Simulation summary

amorphous In-Ga-Zn oxide (In:Ga:Zn = 2:1:3), O atom (neighbours Ga at 1.81 Å (which has 3 O), Ga at 1.88 Å (5 O), In at 2.12 Å (5 O); 2.1 Å from the defect) at an O vacancy with one H 3.6 Å away (charge -1; as H on metal; the missing O was bonded to 1 In, 2 Ga and 1 Zn; the metals nearest to the vacant site are Ga at 1.3 Å, In at 1.7 Å, Zn at 2.7 Å, Ga at 3.1 Å and Zn at 3.3 Å) / LAK ΔSCF on r2SCAN geometries (remark: not checked against measurements; a learned potential made the glass; metals trap two of the electrons, and in HSE06 such forms are almost never as stable as charge +1; without the cell's charged background, about 0.2 eV higher per unit of positive charge) / O 1s binding energy relative to the average for oxygen in the defect-free film: -0.20 eV
a-Al₂O₃/(2̄01) β-Ga₂O₃ heterostructure, O atom (bonded to 3 Al at 1.76 to 1.83 Å; 2.9 Å from the defect's centre; 3.3 Å into the amorphous Al2O3 from the interface) at an O vacancy with added H (charge +3; 1.6 Å into the amorphous Al2O3 from the interface) in a stack / r2SCAN ΔSCF on HSE06 geometries (remark: atoms' shifts narrowly missed their lab check; one small model of the interface; the glass has partly ordered; includes a wider rearrangement of the stack; atoms move off their sites; the passivant doesn't stay bonded at the defect; includes this model's interface dipole) / core-level O 1s binding-energy shift relative to the mean line inside the β-Ga₂O₃ without the defect: 1.13 eV
amorphous form of Ga₂O₃, O atom (of a hydroxyl; neighbours Ga at 1.98 Å (which has 5 O), Ga at 2.01 Å (5 O); H at 0.970 Å; 0.97 Å from the defect) at interstitial H (charge -1; as a hydroxyl; nearest metals Ga at 2.4 Å, Ga at 2.5 Å, Ga at 2.8 Å, Ga at 3.0 Å and Ga at 3.0 Å) / LAK ΔSCF on r2SCAN geometries (remark: a learned potential made the glass; metals trap two of the electrons; includes a lasting rearrangement of the glass; without the cell's charged background, about 0.2 eV higher per unit of positive charge) / O 1s binding energy relative to the average for oxygen in the defect-free film: 0.62 eV
SiO₂-covered Si(001) strained by 1.5% in biaxial compression, O atom (bonded to 2 Si at 1.60 to 1.71 Å with an angle of 140°; 3.0 Å from the defect's centre; 1.8 Å into the amorphous SiO2 from the interface) at interstitial O (charge -1; spin moment 1 μB; 4.1 Å into the amorphous SiO2 from the interface) in a stack / r2SCAN ΔSCF on HSE06 geometries (remark: atoms' shifts narrowly missed their lab check; one small model of the interface; the mean of any spin-split line; includes a wider rearrangement of the stack; atoms move off their sites; a lower structure may be missing; not converged with the cell's size) / XPS binding-energy shift of O 1s from the same atom's defect-free value: -1.76 eV